DFT results

We ran r2SCAN on Au_Ti in rutile TiO2 (μ_tot(q = -2) = 1 μB, μ_tot(q = -3) = 0 μB, q = -2 in a metastable atomic configuration) (remark: depends on the cell's size; the host also self-traps holes; a lower state was found; such energies were too low in their lab check) and found that its vertical luminescence energy for valence-band hole capture, initial defect charge -3 is 1.09 eV and its vertical photoionization energy for hole emission from charge state -2 is 2.21 eV.
We ran HSE06 on Zn on Ga's site next to a vacancy of Ga in InGaZnO4 in P2/m (with its cations ordered, net spin 4 μB at charge +2 and 3 μB at charge +1) (remark: the same atoms are lower as another defect; such energies were too low in their lab check) and found that its Eem for electron capture at q = +2 (vertical, if radiative) is 2.00 eV and its vertical photoionization energy for hole emission from charge state +2 is 1.02 eV.
We ran HSE06 on In on Ge's site next to a vacancy of Ge in diamond-cubic Ge in Fd-3m (net spin 0 μB at charge -1 and 1 μB at charge -2) (remark: it has rearranged away from the named sites; the spin is unsure; depends on the cell's size; such energies were too low in their lab check) and found that its Eem for electron capture at q = -1 (vertical, if radiative) is 0.38 eV, its optical ionization energy (vertical) for electron detrapping from charge -2 is 0.41 eV, its vertical luminescence energy for valence-band hole capture, initial defect charge -2 is 0.38 eV and its vertical photoionization energy for hole emission from charge state -1 is 0.41 eV.
When interstitial C in monoclinic ZrO2 in P21/c (net spin 0 μB at charge +2 and 1 μB at charge +1) is calculated with DD-r2SCAN (remark: one charge is never the lowest (negative U); the host also self-traps holes; such values missed their lab check), the vertical luminescence energy for valence-band hole capture, initial defect charge +1 is 2.31 eV and the vertical photoionization energy for hole emission from charge state +2 is 5.31 eV.